formula & symmetry & system & method & remark & result \\
\hline
Zn$_3$Tb & Pnma & (101) surface plane, top layer Zn, then Tb & r2SCAN & - & mean tensile surface stress (τ$_{11}$ + τ$_{22}$)/2 0.6 N/m \\
CaAlO$_4$B & Ccc2 & - & r2SCAN with HSE06 band edges & only lower bounds & n-type pinning energy below the conduction band minimum 0.40 eV \\
C$_6$H$_5$Br$_3$Se & C2/c & (110) surface plane, top layer H, then H$_2$Br$_2$, from the bulk band edges & r2SCAN+rVV10 & - & E$_{vac}$ − E$_{CBM}$ 4.80 eV \\
BaGe$_3$ & P6$_3$/mmc & Ge vacancy diffusion, path: the easiest & r2SCAN on a learned potential's paths & - & migration barrier 0.21 eV \\
SnAuF$_6$ & P$\bar{1}$ & (212) surface plane, top layer F, then 2 F, from the bulk band edges & r2SCAN+rVV10 & - & E$_{vac}$ − E$_{CBM}$ 7.02 eV \\
PbSe2 & C2/m & (10-1) surface, ending in Se over Se and Pb & r2SCAN+rVV10 & - & outward shift δz of outer Se atoms with respect to mid-slab 0.11 Å \\
Ni$_x$Co$_{1-x}$TiO$_3$ (x = 0.75) & R$\bar{3}$ & substitutionally disordered alloy & r2SCAN+U & - & mean separation between nearest-neighbor nickel and oxygen atoms 2.08 Å; mean separation between nearest-neighbor cobalt and oxygen atoms 2.11 Å \\
BaAgZn & P-6m2 & (10-10) surface, ending in Zn over Ag & r2SCAN & - & electron work function 3.56 eV \\
Sn7GeO16 & Immm & neutral Ge vacancy, Ge-rich & r2SCAN & - & defect formation enthalpy ΔH$_f$ 11.72 eV \\
HfO$_2$ & Pca2$_1$ & Si-Y pair (Si$_{\mathrm{Hf}}$–Y$_{\mathrm{Hf}}$) & HSE06 & the host may rearrange around Si_Hf–Y_Hf(+1) & (+/0) charge transition level above the VBM 0.66 eV; (+/0) charge transition level below the CBM 5.42 eV \\
CaZnO2 & Pnma & (001) surface, ending in O over Zn, from the bulk band edges & r2SCAN & - & E$_{vac}$ − E$_{CBM}$ 4.38 eV \\
InAlP2 & P-4m2 & Si on Al's site & DD-RSH-CAM & further charges may be stable & (+/0) charge transition level above the VBM 2.33 eV; (+/0) charge transition level below the CBM 0.05 eV \\